With PBEsol, we obtain for MgAg2TiSe4 in I-4 a lattice constant a of 5.920 Å, a c of 11.53 Å, a ρ of 4.961 g cm⁻³, a mean nearest-neighbour distance of 2.470 Å, a shortest Ti nearest-neighbour distance of 2.395 Å and a first-shell Ti bond distance (max.) of 2.395 Å. With MACE-MPA-0 (machine-learned potential), we obtain for CsAcSe2 in P6_3/mmc (+0.8% biaxial strain in the (11-20) plane) a volume of 40 Å3/atom. With r2SCAN, we obtain for B20 PdAl (+2% biaxial strain in the (001) plane, other dimensions held) a calculated band gap of 0.0 eV. With HSE06, we obtain for GaNbO4 in C2/m a calculated band gap of 5.1 eV.